Relaxed structures from a DFT study of these cases:
- the reaction Ga(acac)* + Cl* + Hacac(g) → Ga(acac)2* + HCl(g) at a top Ga atom (originally bonded to 3 N and 2 Cl) on GaN(0001), with three Cl for every four top Ga atoms
- a top Ga atom (originally bonded to 3 N and 2 Cl) carrying 1 acac (the surface has 1 Cl fewer) on GaN(0001), with three Cl for every four top Ga atoms
- a top Ga atom (originally bonded to 3 N and 2 Cl) carrying 2 acac (the surface has 2 Cl fewer) on GaN(0001), with three Cl for every four top Ga atoms

They can include metastable forms and reference structures, such as a clean host or a free molecule. Learned potentials proposed many of the starting structures, and made any amorphous part.

A slab (C10Cl7Ga48H23N48O4), relaxed in r2SCAN+rVV10 with the first 57 atoms held:
140
Lattice="11.0056 0 0 -5.5028 9.5311 0 0 0 32.5" pbc="T T F"
H 1.829 0.009 6
H -0.906 1.589 6
H 1.829 3.167 6
H 7.332 3.187 6
H 4.597 4.766 6
H 7.332 6.345 6
H 1.829 6.364 6
H -0.906 7.943 6
H 1.829 9.522 6
N 7.339 0.003 7.02
N 4.586 1.589 6.954
N 10.085 1.589 7.02
N 1.836 3.18 7.02
N 7.339 3.174 7.02
N -0.917 4.766 6.954
N 4.582 4.766 7.02
N -3.667 6.357 7.02
N 1.836 6.351 7.02
N -0.921 7.943 7.02
N 4.586 7.943 6.954
N -3.667 9.528 7.02
Ga 3.708 0.068 7.603
Ga 0.917 1.589 7.639
Ga 6.341 1.589 7.603
Ga 3.708 3.109 7.603
Ga -1.795 3.245 7.603
Ga 0.838 4.766 7.603
Ga 6.42 4.766 7.639
Ga -1.795 6.286 7.603
Ga 3.708 6.422 7.603
Ga 0.917 7.943 7.639
Ga 6.341 7.943 7.603
Ga 3.708 9.463 7.603
N 3.668 0 9.56
N 9.171 0 9.56
N 0.917 1.589 9.56
N 6.42 1.589 9.56
N -1.834 3.177 9.56
N 3.668 3.177 9.56
N 0.917 4.766 9.56
N 6.42 4.766 9.56
N -1.834 6.354 9.56
N 3.668 6.354 9.56
N -4.586 7.943 9.56
N 0.917 7.943 9.56
Ga 1.834 0 10.198
Ga 7.337 0 10.198
Ga -0.917 1.589 10.198
Ga 4.586 1.589 10.198
Ga 1.834 3.177 10.198
Ga 7.337 3.177 10.198
Ga -0.917 4.766 10.198
Ga 4.586 4.766 10.198
Ga -3.669 6.354 10.198
Ga 1.834 6.354 10.198
Ga -0.917 7.943 10.198
Ga 4.586 7.943 10.198
N 1.83 0.013 12.133
N 4.573 1.597 12.117
N 10.081 1.591 12.14
N 1.825 3.187 12.138
N 7.354 3.177 12.133
N 4.602 4.772 12.148
N -0.921 7.926 12.137
N 4.59 7.944 12.138
N 1.806 9.51 12.132
N -0.91 4.77 12.174
N 1.842 6.341 12.163
N -3.657 6.357 12.152
Ga 3.648 9.529 12.719
Ga 3.695 0.015 12.815
Ga 0.917 1.608 12.753
Ga 6.378 1.604 12.797
Ga -1.827 3.18 12.811
Ga 3.664 3.155 12.833
Ga 6.446 4.755 12.759
Ga -1.83 6.358 12.843
Ga 3.678 6.362 12.783
Ga -4.576 7.948 12.76
Ga 0.891 7.912 12.778
Ga 0.924 4.758 12.852
N 0.903 1.608 14.718
N 6.479 1.602 14.67
N 3.599 3.302 14.706
N 6.467 4.74 14.734
N -4.594 7.956 14.729
N -1.865 9.445 14.682
N 3.629 9.507 14.673
N -1.784 3.157 14.785
N 0.913 4.787 14.828
N -1.854 6.329 14.819
N 3.718 6.42 14.781
N 0.886 7.903 14.762
Ga 1.89 0.037 15.114
Ga 7.255 0.018 15.053
Ga 4.605 4.75 15.108
Ga 10.089 1.526 15.304
Ga 7.342 3.104 15.311
Ga 1.889 3.171 15.413
Ga 1.864 6.361 15.424
Ga 7.314 6.359 15.382
Ga -0.969 7.999 15.418
Ga 4.615 8.015 15.354
Ga -0.914 4.761 15.464
H 4.951 2.295 16.816
O 7.617 2.572 17.12
Cl 10.526 0.073 17.227
Cl 6.408 6.31 17.426
Cl 2.279 6.747 17.548
Cl 1.944 2.813 17.573
Cl -1.045 4.654 17.634
Cl -1.166 8.23 17.596
C 5.342 2.615 17.794
H 5.376 3.71 17.81
C 6.724 2.092 17.915
H 8.147 0.696 18.599
H 4.667 2.26 18.561
C 7.139 1.056 18.763
H -2.517 5.869 19.541
H 0.431 1.78 19.627
C 6.4 0.416 19.749
O 5.23 0.838 20.112
H 6.078 8.004 20.107
H 2.456 8.508 20.101
H 0.805 7.882 20.152
H 10.4 0.487 20.267
H 6.901 5.807 20.325
C 1.441 8.733 20.418
C 0.265 1.104 20.471
C -3.07 6.115 20.454
C -4.01 8.444 20.471
C 1.493 0.292 20.686
C -2.94 7.573 20.694
O 2.514 0.977 21.092
O -1.772 7.935 21.121
H -2.601 5.571 21.275
Ga 4.143 0.179 21.447
H 0.093 1.727 21.35
H 1.408 8.852 21.505
Cl 4.912 0.544 23.39

A slab (C10Cl7Ga48H23N48O4), relaxed in r2SCAN+rVV10 with the first 57 atoms held:
140
Lattice="11.0056 0 0 -5.5028 9.5311 0 0 0 32.5" pbc="T T F"
H 1.829 0.009 6
H -0.906 1.589 6
H 1.829 3.167 6
H 7.332 3.187 6
H 4.597 4.766 6
H 7.332 6.345 6
H 1.829 6.364 6
H -0.906 7.943 6
H 1.829 9.522 6
N 7.339 0.003 7.02
N 4.586 1.589 6.954
N 10.085 1.589 7.02
N 1.836 3.18 7.02
N 7.339 3.174 7.02
N -0.917 4.766 6.954
N 4.582 4.766 7.02
N -3.667 6.357 7.02
N 1.836 6.351 7.02
N -0.921 7.943 7.02
N 4.586 7.943 6.954
N -3.667 9.528 7.02
Ga 3.708 0.068 7.603
Ga 0.917 1.589 7.639
Ga 6.341 1.589 7.603
Ga 3.708 3.109 7.603
Ga -1.795 3.245 7.603
Ga 0.838 4.766 7.603
Ga 6.42 4.766 7.639
Ga -1.795 6.286 7.603
Ga 3.708 6.422 7.603
Ga 0.917 7.943 7.639
Ga 6.341 7.943 7.603
Ga 3.708 9.463 7.603
N 3.668 0 9.56
N 9.171 0 9.56
N 0.917 1.589 9.56
N 6.42 1.589 9.56
N -1.834 3.177 9.56
N 3.668 3.177 9.56
N 0.917 4.766 9.56
N 6.42 4.766 9.56
N -1.834 6.354 9.56
N 3.668 6.354 9.56
N -4.586 7.943 9.56
N 0.917 7.943 9.56
Ga 1.834 0 10.198
Ga 7.337 0 10.198
Ga -0.917 1.589 10.198
Ga 4.586 1.589 10.198
Ga 1.834 3.177 10.198
Ga 7.337 3.177 10.198
Ga -0.917 4.766 10.198
Ga 4.586 4.766 10.198
Ga -3.669 6.354 10.198
Ga 1.834 6.354 10.198
Ga -0.917 7.943 10.198
Ga 4.586 7.943 10.198
N 7.341 0.003 12.14
N -0.896 1.583 12.136
N 7.336 3.159 12.142
N -0.909 4.773 12.141
N 4.586 4.752 12.122
N 1.82 6.345 12.139
N 7.333 6.358 12.138
N 4.594 7.936 12.138
N -0.925 7.965 12.118
N 1.82 0.009 12.153
N 4.59 1.596 12.16
N 1.829 3.176 12.164
Ga -1.822 3.168 12.732
Ga 6.413 4.752 12.727
Ga 3.668 6.335 12.725
Ga -1.828 6.38 12.74
Ga 0.899 7.953 12.728
Ga 9.182 0.001 12.755
Ga 0.929 1.595 12.834
Ga 0.918 4.755 12.815
Ga -4.579 7.949 12.793
Ga 3.664 0.032 12.861
Ga 6.395 1.573 12.886
Ga 3.676 3.162 12.89
N -1.764 3.176 14.672
N 6.427 4.735 14.673
N -1.838 6.374 14.679
N 3.642 6.362 14.659
N 0.885 7.96 14.666
N -1.914 9.455 14.733
N 3.743 9.508 14.704
N 0.921 1.599 14.823
N 6.596 1.56 14.813
N 3.603 3.319 14.764
N 0.868 4.818 14.839
N 6.394 7.888 14.795
Ga 7.395 3.169 15.189
Ga 1.836 6.418 15.243
Ga -0.986 4.793 15.292
Ga 4.586 4.769 15.311
Ga 7.351 6.289 15.271
Ga 4.553 7.89 15.281
Ga -0.945 8.011 15.294
Ga 1.891 9.489 15.269
Ga 10.088 1.585 15.373
Ga -3.631 9.528 15.373
Ga 1.891 3.192 15.454
H 5.168 2.292 16.831
Cl -2.606 4.798 17.137
Cl 2.582 7.979 17.145
Cl 5.107 5.794 17.301
Cl 9.543 1.585 17.515
Cl -0.76 7.575 17.509
Cl 1.746 3.54 17.621
Cl -4.006 9.1 17.58
C 5.458 2.486 17.873
H 6.498 2.805 17.943
H 4.801 3.278 18.239
O 3.972 0.875 18.622
C 5.196 1.257 18.66
H 7.222 0.998 19.245
C 6.218 0.613 19.361
Ga -2.165 8.812 19.377
H 6.902 4.899 19.488
O -2.87 7.09 19.715
C 0.526 9.036 20.183
C 6.987 6.879 20.252
C 6.616 5.44 20.388
O -0.612 8.49 20.428
O 2.132 0.174 20.539
H 1.768 7.36 20.482
H -0.342 1.285 20.557
H 5.554 5.308 20.587
H 2.625 8.909 20.635
C 6.139 7.876 20.74
C 1.695 8.387 20.848
C -4.514 9.221 20.864
H 5.164 7.574 21.094
H 7.188 5.019 21.22
C 0.016 0.686 21.401
H 10.173 0.216 21.893
H 1.524 8.335 21.925
H 0.523 1.367 22.084

A slab (C10Cl7Ga48H23N48O4), relaxed in r2SCAN+rVV10 with the first 57 atoms held:
140
Lattice="11.0056 0 0 -5.5028 9.5311 0 0 0 32.5" pbc="T T F"
H 1.829 0.009 6
H -0.906 1.589 6
H 1.829 3.167 6
H 7.332 3.187 6
H 4.597 4.766 6
H 7.332 6.345 6
H 1.829 6.364 6
H -0.906 7.943 6
H 1.829 9.522 6
N 7.339 0.003 7.02
N 4.586 1.589 6.954
N 10.085 1.589 7.02
N 1.836 3.18 7.02
N 7.339 3.174 7.02
N -0.917 4.766 6.954
N 4.582 4.766 7.02
N -3.667 6.357 7.02
N 1.836 6.351 7.02
N -0.921 7.943 7.02
N 4.586 7.943 6.954
N -3.667 9.528 7.02
Ga 3.708 0.068 7.603
Ga 0.917 1.589 7.639
Ga 6.341 1.589 7.603
Ga 3.708 3.109 7.603
Ga -1.795 3.245 7.603
Ga 0.838 4.766 7.603
Ga 6.42 4.766 7.639
Ga -1.795 6.286 7.603
Ga 3.708 6.422 7.603
Ga 0.917 7.943 7.639
Ga 6.341 7.943 7.603
Ga 3.708 9.463 7.603
N 3.668 0 9.56
N 9.171 0 9.56
N 0.917 1.589 9.56
N 6.42 1.589 9.56
N -1.834 3.177 9.56
N 3.668 3.177 9.56
N 0.917 4.766 9.56
N 6.42 4.766 9.56
N -1.834 6.354 9.56
N 3.668 6.354 9.56
N -4.586 7.943 9.56
N 0.917 7.943 9.56
Ga 1.834 0 10.198
Ga 7.337 0 10.198
Ga -0.917 1.589 10.198
Ga 4.586 1.589 10.198
Ga 1.834 3.177 10.198
Ga 7.337 3.177 10.198
Ga -0.917 4.766 10.198
Ga 4.586 4.766 10.198
Ga -3.669 6.354 10.198
Ga 1.834 6.354 10.198
Ga -0.917 7.943 10.198
Ga 4.586 7.943 10.198
N 1.824 0.013 12.148
N -0.909 1.607 12.145
N 4.592 1.575 12.119
N 1.823 3.178 12.13
N 7.333 3.17 12.144
N -0.945 4.774 12.144
N 4.604 4.759 12.136
N 1.842 6.342 12.134
N -0.903 7.928 12.142
N 4.593 7.949 12.14
N 1.831 9.515 12.145
N -3.676 6.374 12.166
Ga 3.68 6.352 12.738
Ga 3.685 0.01 12.821
Ga 9.181 0.017 12.751
Ga 0.922 1.604 12.798
Ga 6.389 1.581 12.849
Ga 3.673 3.134 12.792
Ga 9.159 3.181 12.809
Ga 0.892 4.763 12.757
Ga 6.441 4.76 12.77
Ga -1.843 6.368 12.818
Ga 0.924 7.917 12.77
Ga -4.59 7.969 12.822
N 9.22 0.023 14.693
N 6.52 1.554 14.738
N 3.621 3.228 14.668
N 0.845 4.798 14.689
N 3.703 6.367 14.697
N -1.868 9.428 14.682
N 0.934 1.641 14.791
N -1.831 3.196 14.765
N 6.438 4.76 14.756
N -1.868 6.358 14.797
N 0.961 7.873 14.771
N 6.368 7.989 14.823
Ga 4.571 4.714 15.092
Ga 1.859 9.521 15.153
Ga 1.917 0.052 15.283
Ga 7.314 3.119 15.336
Ga 1.882 3.265 15.264
Ga -0.916 7.989 15.288
Ga -0.916 1.615 15.389
Ga -0.948 4.777 15.409
Ga 1.896 6.271 15.351
Ga 7.3 6.381 15.401
Ga 4.526 7.965 15.377
H 4.739 2.34 16.785
O 7.38 2.893 17.237
Cl 2.401 4.683 17.21
Cl 3.219 7.974 17.287
Cl 6.728 6.374 17.543
Cl -0.408 8.183 17.549
Cl 2.19 0.398 17.628
Cl -0.818 1.445 17.564
H 5.074 3.882 17.61
Cl -0.967 4.853 17.581
C 5.073 2.794 17.731
C 6.474 2.39 17.986
H 4.382 2.528 18.522
H 7.963 1.334 19.039
C 6.893 1.485 18.984
Ga -1.948 8.979 19.204
H 8.171 4.748 19.599
C 6.096 0.642 19.732
O 4.791 0.703 19.761
O -1.889 7.242 19.916
H 0.891 8.123 20.198
H 10.535 0.212 20.42
C -2.904 6.661 20.465
H 2.306 9.138 20.532
O -3.295 9.525 20.451
C -2.774 5.186 20.601
C 1.219 9.102 20.564
C -4.051 7.327 20.892
C -4.201 8.715 20.863
H -1.783 4.937 20.985
H 7.456 4.761 21.235
H 6.14 6.732 21.279
C 5.538 9.36 21.313
H 0.868 9.192 21.595
H 4.878 8.667 21.832
H 0.261 0.689 21.944

A slab (C10Cl7Ga48H23N48O4), relaxed in r2SCAN+rVV10 with the first 57 atoms held:
140
Lattice="11.0056 0 0 -5.5028 9.5311 0 0 0 32.5" pbc="T T F"
H 1.829 0.009 6
H -0.906 1.589 6
H 1.829 3.167 6
H 7.332 3.187 6
H 4.597 4.766 6
H 7.332 6.345 6
H 1.829 6.364 6
H -0.906 7.943 6
H 1.829 9.522 6
N 7.339 0.003 7.02
N 4.586 1.589 6.954
N 10.085 1.589 7.02
N 1.836 3.18 7.02
N 7.339 3.174 7.02
N -0.917 4.766 6.954
N 4.582 4.766 7.02
N -3.667 6.357 7.02
N 1.836 6.351 7.02
N -0.921 7.943 7.02
N 4.586 7.943 6.954
N -3.667 9.528 7.02
Ga 3.708 0.068 7.603
Ga 0.917 1.589 7.639
Ga 6.341 1.589 7.603
Ga 3.708 3.109 7.603
Ga -1.795 3.245 7.603
Ga 0.838 4.766 7.603
Ga 6.42 4.766 7.639
Ga -1.795 6.286 7.603
Ga 3.708 6.422 7.603
Ga 0.917 7.943 7.639
Ga 6.341 7.943 7.603
Ga 3.708 9.463 7.603
N 3.668 0 9.56
N 9.171 0 9.56
N 0.917 1.589 9.56
N 6.42 1.589 9.56
N -1.834 3.177 9.56
N 3.668 3.177 9.56
N 0.917 4.766 9.56
N 6.42 4.766 9.56
N -1.834 6.354 9.56
N 3.668 6.354 9.56
N -4.586 7.943 9.56
N 0.917 7.943 9.56
Ga 1.834 0 10.198
Ga 7.337 0 10.198
Ga -0.917 1.589 10.198
Ga 4.586 1.589 10.198
Ga 1.834 3.177 10.198
Ga 7.337 3.177 10.198
Ga -0.917 4.766 10.198
Ga 4.586 4.766 10.198
Ga -3.669 6.354 10.198
Ga 1.834 6.354 10.198
Ga -0.917 7.943 10.198
Ga 4.586 7.943 10.198
N 7.341 0.003 12.141
N -0.896 1.582 12.138
N 7.337 3.159 12.142
N -0.909 4.774 12.143
N 4.587 4.752 12.124
N 1.82 6.345 12.139
N 7.334 6.358 12.138
N 4.595 7.937 12.138
N -0.926 7.964 12.118
N 1.82 0.011 12.153
N 4.59 1.596 12.16
N 1.829 3.177 12.166
Ga -1.821 3.168 12.734
Ga 6.414 4.752 12.726
Ga 3.667 6.336 12.725
Ga -1.828 6.379 12.742
Ga 0.898 7.952 12.729
Ga 9.181 0 12.757
Ga 0.929 1.596 12.834
Ga 0.918 4.758 12.818
Ga -4.577 7.95 12.79
Ga 3.664 0.033 12.859
Ga 6.394 1.572 12.884
Ga 3.675 3.162 12.89
N -1.763 3.175 14.674
N 6.43 4.734 14.675
N -1.841 6.373 14.682
N 3.641 6.363 14.659
N 0.883 7.96 14.666
N -1.913 9.458 14.732
N 3.742 9.504 14.71
N 0.92 1.602 14.824
N 6.596 1.559 14.811
N 3.603 3.322 14.766
N 0.867 4.821 14.841
N 6.397 7.891 14.789
Ga 7.396 3.166 15.185
Ga -0.987 4.793 15.298
Ga 4.588 4.774 15.304
Ga 7.349 6.291 15.274
Ga 1.836 6.422 15.256
Ga 4.56 7.887 15.279
Ga -0.947 8.012 15.293
Ga 1.888 9.488 15.269
Ga 1.872 0 15.369
Ga 10.088 1.584 15.376
Ga 1.888 3.198 15.454
H 5.134 2.34 16.809
Cl -2.582 4.794 17.147
Cl 2.556 7.954 17.15
Cl 5.15 5.848 17.276
Cl 9.535 1.57 17.518
Cl -0.779 7.593 17.512
Cl 1.74 3.553 17.621
Cl -4.015 9.105 17.577
C 5.429 2.529 17.85
H 6.468 2.85 17.918
H 4.773 3.317 18.226
O 3.953 0.907 18.598
C 5.174 1.295 18.632
H 7.204 1.041 19.206
C 6.202 0.654 19.327
Ga -2.176 8.84 19.357
H 6.908 4.923 19.508
O -2.879 7.118 19.718
C 0.516 9.08 20.155
C 6.978 6.912 20.254
C 6.601 5.474 20.395
O -0.619 8.534 20.41
O 2.126 0.206 20.525
H -0.339 1.328 20.54
H 1.761 7.408 20.461
H 5.534 5.347 20.569
H 2.618 8.96 20.593
C 6.13 7.913 20.734
C 1.69 8.439 20.819
C -4.519 9.258 20.854
H 5.153 7.615 21.087
H 7.15 5.06 21.246
C 0.013 0.728 21.386
H 10.166 0.263 21.875
H 1.528 8.397 21.898
H 0.521 1.407 22.07

A slab (C10Cl7Ga48H23N48O4), relaxed in r2SCAN+rVV10 with the first 57 atoms held:
140
Lattice="11.0056 0 0 -5.5028 9.5311 0 0 0 32.5" pbc="T T F"
H 1.829 0.009 6
H -0.906 1.589 6
H 1.829 3.167 6
H 7.332 3.187 6
H 4.597 4.766 6
H 7.332 6.345 6
H 1.829 6.364 6
H -0.906 7.943 6
H 1.829 9.522 6
N 7.339 0.003 7.02
N 4.586 1.589 6.954
N 10.085 1.589 7.02
N 1.836 3.18 7.02
N 7.339 3.174 7.02
N -0.917 4.766 6.954
N 4.582 4.766 7.02
N -3.667 6.357 7.02
N 1.836 6.351 7.02
N -0.921 7.943 7.02
N 4.586 7.943 6.954
N -3.667 9.528 7.02
Ga 3.708 0.068 7.603
Ga 0.917 1.589 7.639
Ga 6.341 1.589 7.603
Ga 3.708 3.109 7.603
Ga -1.795 3.245 7.603
Ga 0.838 4.766 7.603
Ga 6.42 4.766 7.639
Ga -1.795 6.286 7.603
Ga 3.708 6.422 7.603
Ga 0.917 7.943 7.639
Ga 6.341 7.943 7.603
Ga 3.708 9.463 7.603
N 3.668 0 9.56
N 9.171 0 9.56
N 0.917 1.589 9.56
N 6.42 1.589 9.56
N -1.834 3.177 9.56
N 3.668 3.177 9.56
N 0.917 4.766 9.56
N 6.42 4.766 9.56
N -1.834 6.354 9.56
N 3.668 6.354 9.56
N -4.586 7.943 9.56
N 0.917 7.943 9.56
Ga 1.834 0 10.198
Ga 7.337 0 10.198
Ga -0.917 1.589 10.198
Ga 4.586 1.589 10.198
Ga 1.834 3.177 10.198
Ga 7.337 3.177 10.198
Ga -0.917 4.766 10.198
Ga 4.586 4.766 10.198
Ga -3.669 6.354 10.198
Ga 1.834 6.354 10.198
Ga -0.917 7.943 10.198
Ga 4.586 7.943 10.198
N 1.826 0.007 12.134
N 4.577 1.597 12.128
N 10.076 1.595 12.139
N 1.83 3.186 12.131
N 7.352 3.185 12.144
N 4.608 4.763 12.138
N -0.922 7.94 12.132
N 4.579 7.937 12.132
N 1.809 9.522 12.131
N -0.904 4.766 12.173
N -3.661 6.343 12.157
N 1.85 6.347 12.158
Ga 0.914 1.611 12.738
Ga 6.414 7.937 12.736
Ga 3.65 9.528 12.715
Ga 3.686 0.026 12.817
Ga 6.385 1.613 12.816
Ga -1.835 3.181 12.818
Ga 6.422 4.744 12.814
Ga 0.942 4.76 12.829
Ga 3.695 6.332 12.806
Ga -1.822 6.362 12.796
Ga 0.899 7.923 12.752
Ga 3.675 3.171 12.856
N 0.896 1.599 14.691
N 6.513 1.611 14.693
N 3.604 3.295 14.706
N 0.876 7.926 14.727
N 6.377 7.92 14.703
N -1.915 9.426 14.7
N 3.64 9.515 14.667
N -1.767 3.173 14.815
N 6.46 4.736 14.789
N 0.94 4.8 14.813
N -1.818 6.346 14.78
N 3.727 6.38 14.767
Ga 1.822 0.004 15.097
Ga 7.284 0.022 15.079
Ga 10.099 1.524 15.313
Ga 7.337 6.35 15.282
Ga -0.957 8 15.344
Ga 4.572 7.989 15.333
Ga 7.34 3.107 15.412
Ga 1.904 3.152 15.387
Ga 4.59 4.688 15.409
Ga -0.882 4.782 15.368
Ga 1.892 6.386 15.371
H 4.721 1.19 16.266
Cl 5.11 9.512 17.197
C 4.592 1.115 17.351
Cl 2.291 7.241 17.391
O -0.961 8.233 17.376
H 3.512 1.198 17.529
Cl 1.566 2.828 17.542
Cl -3.733 6.76 17.498
Cl 7.739 2.667 17.554
Cl 4.639 4.732 17.601
Cl -0.736 5.085 17.644
H 5.08 1.952 17.841
C -0.487 9.367 17.931
Ga -1.66 6.937 18.779
C 0.326 9.334 19.04
H 6.276 0.744 19.328
O -2.516 8.446 19.62
H 0.978 0.617 19.684
O -0.018 7.106 19.756
C 0.637 8.194 19.805
O -2.435 5.694 20.005
H 6.328 4.186 20.175
H 2.582 7.614 20.317
C -3.587 8.361 20.322
C 1.263 0.137 20.624
C 7.45 5.902 20.593
C 6.869 7.16 20.777
C 1.785 8.222 20.756
H 2.161 9.23 20.913
H 1.988 0.797 21.103
C 6.754 4.67 21.062
H 0.386 0.027 21.259
H 5.931 7.207 21.31
H 7.476 3.977 21.493
H 1.502 7.759 21.701
H 5.953 4.883 21.766

A slab (C10Cl7Ga48H23N48O4), relaxed in r2SCAN+rVV10 with the first 57 atoms held:
140
Lattice="11.0056 0 0 -5.5028 9.5311 0 0 0 32.5" pbc="T T F"
H 1.829 0.009 6
H -0.906 1.589 6
H 1.829 3.167 6
H 7.332 3.187 6
H 4.597 4.766 6
H 7.332 6.345 6
H 1.829 6.364 6
H -0.906 7.943 6
H 1.829 9.522 6
N 7.339 0.003 7.02
N 4.586 1.589 6.954
N 10.085 1.589 7.02
N 1.836 3.18 7.02
N 7.339 3.174 7.02
N -0.917 4.766 6.954
N 4.582 4.766 7.02
N -3.667 6.357 7.02
N 1.836 6.351 7.02
N -0.921 7.943 7.02
N 4.586 7.943 6.954
N -3.667 9.528 7.02
Ga 3.708 0.068 7.603
Ga 0.917 1.589 7.639
Ga 6.341 1.589 7.603
Ga 3.708 3.109 7.603
Ga -1.795 3.245 7.603
Ga 0.838 4.766 7.603
Ga 6.42 4.766 7.639
Ga -1.795 6.286 7.603
Ga 3.708 6.422 7.603
Ga 0.917 7.943 7.639
Ga 6.341 7.943 7.603
Ga 3.708 9.463 7.603
N 3.668 0 9.56
N 9.171 0 9.56
N 0.917 1.589 9.56
N 6.42 1.589 9.56
N -1.834 3.177 9.56
N 3.668 3.177 9.56
N 0.917 4.766 9.56
N 6.42 4.766 9.56
N -1.834 6.354 9.56
N 3.668 6.354 9.56
N -4.586 7.943 9.56
N 0.917 7.943 9.56
Ga 1.834 0 10.198
Ga 7.337 0 10.198
Ga -0.917 1.589 10.198
Ga 4.586 1.589 10.198
Ga 1.834 3.177 10.198
Ga 7.337 3.177 10.198
Ga -0.917 4.766 10.198
Ga 4.586 4.766 10.198
Ga -3.669 6.354 10.198
Ga 1.834 6.354 10.198
Ga -0.917 7.943 10.198
Ga 4.586 7.943 10.198
N 1.815 0.01 12.138
N 4.586 1.584 12.146
N 10.073 1.596 12.135
N 1.831 3.162 12.135
N 7.335 3.17 12.145
N -0.885 4.79 12.149
N 4.591 4.767 12.14
N 7.348 6.325 12.143
N 4.587 7.942 12.135
N -0.939 7.968 12.135
N 1.83 9.514 12.138
N 1.848 6.359 12.154
Ga -1.826 3.204 12.741
Ga -4.576 7.927 12.733
Ga 0.885 7.941 12.749
Ga 0.897 1.596 12.782
Ga 6.397 1.567 12.845
Ga 6.406 4.74 12.785
Ga 0.965 4.754 12.796
Ga -1.82 6.377 12.771
Ga 3.692 6.35 12.798
Ga 3.666 9.53 12.761
Ga 3.647 0.041 12.867
Ga 3.677 3.158 12.855
N 6.601 1.531 14.732
N 0.838 1.591 14.746
N -1.766 3.269 14.695
N 3.617 3.261 14.71
N 6.414 7.846 14.666
N 0.837 7.937 14.708
N 3.716 9.514 14.72
N 6.427 4.707 14.775
N 0.986 4.79 14.773
N -1.815 6.369 14.75
N 3.708 6.398 14.774
N -1.993 9.461 14.761
Ga 7.389 3.102 15.223
Ga -0.842 4.826 15.276
Ga 7.354 6.305 15.271
Ga 1.872 6.421 15.305
Ga -0.992 8.034 15.333
Ga -3.768 9.504 15.264
Ga 1.869 9.472 15.264
Ga 10.018 1.622 15.354
Ga 1.911 3.115 15.386
Ga 4.552 4.691 15.39
Ga 4.636 7.969 15.352
H 4.866 1.075 16.285
Cl 2.322 7.96 17.229
Cl 5.772 9.023 17.244
Cl 8.735 2.018 17.305
C 5.063 0.972 17.359
O -1.305 8.263 17.446
H 6.102 0.654 17.503
Cl -0.27 5.36 17.455
Cl 7.449 5.934 17.527
Cl 1.636 2.742 17.551
Cl 4.369 4.92 17.577
H 4.934 1.949 17.824
C -1.31 9.489 17.98
Ga -1.694 6.753 18.774
C 3.419 0.325 19.057
H 3.435 1.377 19.301
O -0.138 7.338 19.74
O -2.991 7.785 19.734
C -2.977 9.052 19.781
O -1.97 5.246 19.931
H 2.629 6.838 19.879
H 0.818 0.736 20.019
H -1.307 2.635 20.099
C 0.611 6.533 20.404
C -1.007 4.666 20.547
C 1.512 0.181 20.656
C 1.973 7.047 20.731
C 0.242 5.242 20.788
H 1.943 8.129 20.858
C -1.295 3.27 20.991
H -4.535 8.971 21.237
H 1.993 0.907 21.314
H 0.976 4.649 21.315
H 8.713 3.221 21.429
H 2.392 6.564 21.612
H -0.553 2.893 21.691
